Calculated properties

GeSiO4 [Fmmm] / r²SCAN / longest distance from O to its first shell of neighbours 1.722 Å